PBEsol+DMFT predicts that Ti incorporated on the Zr sublattice (13-fold site) in FeSb$_2$Zr$_6$ (P$\bar{6}$2m, hexagonal) (8.33% Ti doping) has a largest lasting moment of a d shell in the paramagnet of 0.390 μB and a largest instantaneous moment of a d shell of 1.815 μB. hybrid DFT (HSE06) gives Zr incorporated on the Hf sublattice in Bi$_2$HfMgPt$_2$ (Fdd2, orthorhombic) (sublattice concentration 1/4) (remark: doubtful: it includes the strain energy of another functional's geometry) a substitution energy of -0.25 eV. DFT (PBEsol) gives Cl incorporated on the C sublattice (2-fold site) in C$_3$Mg$_2$ (P2$_1$/c, monoclinic) (sublattice concentration 1/18) (remark: doubtful) a calculated widest gap near the Fermi level of 0.817 eV. DFT (r2SCAN) predicts that S incorporated on the P sublattice in CdP$_2$Rb$_4$ (R$\bar{3}$m, rhombohedral) (sublattice concentration 1/8) has a lattice constant a of 5.968 Å, a lattice constant c of 27.92 Å, a mean distance from the doped site to its nearest neighbour of 2.488 Å and a change in volume per atom of 0.841 %. HISS predicts that O incorporated on the B sublattice in B$_2$Cu$_5$Pd$_5$ (F$\bar{4}$3m, cubic) (sublattice concentration 1/4) has a density of states within about 0.4 eV of the Fermi level of 0.216 states/eV per atom. DFT (PBEsol) gives HfMoN$_6$Ti$_4$ (C2/m, monoclinic) (remark: without LO-TO splitting) a highest zone-center phonon frequency of 671 cm⁻¹. hybrid DFT (HSE06) predicts that neutral Si on the Sn site in Si$_9$Sn (I$\bar{4}$, tetragonal) (40-atom supercell) has a calculated widest gap near the Fermi level of 1.157 eV and a calculated gap between filled and empty levels of 1.157 eV. DFT (LDA) predicts that the AgCu$_6$(110) surface (Immm, orthorhombic) (slab thickness = 6.3 Å) (remark: doubtful: it includes the strain energy of another functional's geometry) has a surface energy of 1.60 J/m². HISS+SOC predicts that the BaGaHSn(11$\bar{2}$0) surface (P3m1, trigonal) (slab thickness = 9.0 Å) has an electron affinity of 3.21 eV. WC predicts that the Ir$_5$Pt(110) surface (P4/mmm, tetragonal) (slab thickness = 7.7 Å) (remark: doubtful) has a density of states within about 0.2 eV of the Fermi level of 1.430 states/eV per atom. DFT (r2SCAN) predicts that Sb substituting for W (next to 1 C and 5 N) in NbW3CN3 (Cm) (1 in 9) has a substitution energy of 4.18 eV. PET-MAD-S 1.6 (machine-learned potential) gives AsGa$_3$PSb (Cm, monoclinic) a shear modulus (Hill average) of 39.69 GPa, a Young's modulus (Hill average) of 98.17 GPa, a Poisson's ratio (Hill average) of 0.237 and a Vickers hardness (empirical estimate) of 5.993 GPa.